We ran Boltzmann transport at a constant relaxation time (r2SCAN's bands fitted to HSE06's, with spin-orbit coupling) on orthorhombic ordered ZnTe0.8S0.2 (No. 44) (temperature: 900, bands: hse06, doping: 19) and found that its n-type Seebeck coefficient S (10¹⁹ cm⁻³, 900 K, CRTA) is -223 uV/K, its conductivity effective mass m*_c for 10¹⁹ cm⁻³ n-type doping at 900 K is 0.22 m_e, its complexity factor at 900 K under 10¹⁹ cm⁻³ electron doping is 0.8, its doping-optimized n-type power factor at 900 K for a 10 fs scattering time is 11.3 μW/(cm K²), its (S²σ)_max for electron doping along the highest-PF axis (CRTA, τ = 10 fs, T = 900 K) is 53.5 μW/(cm K²) and its ratio of the maximum n-type power factor along the best axis to the worst-axis power factor at the same carrier concentration and 900 K is 53.4.